| Crystal | Functional | Remark | Result |
|---|---|---|---|
| Fd-3m NdMg2(100) on Pa-3 ZnSe2(100) | r2SCAN+rVV10 with HSE06 band edges | this method failed a lab check: a barrier's change between two metals on one substrate; 4f levels left out | electron barrier 1.15 eV; hole barrier 0.507 eV |
| Cr(110) on HfO2(−111) (baddeleyite structure) | r2SCAN+rVV10 with HSE06 band edges | - | electron barrier 1.52 eV |